First-principles data

alpha-molybdenum trioxide by HSE06@PBE → calculated band gap Eg 3.34 eV [expt.: band gap 2.9 eV (crystalline)]
aluminum monoxycarbide (P-6m2), neutral carbon vacancy (VC), calculated in a cell of 32 atoms by GGA-PBEsol (remark: doubtful) → cell spin magnetic moment 0.374 Bohr magnetons, largest single-site spin moment (m_max) 0.037 Bohr magnetons